DFT results

## anti-CdI2-type Ti2O (space group P-3m1), +2% uniaxial strain along [1-100]
PBEsol+U results
remark: without LO-TO splitting
highest phonon wavenumber at q = 0 (without LO–TO splitting): 473 cm⁻¹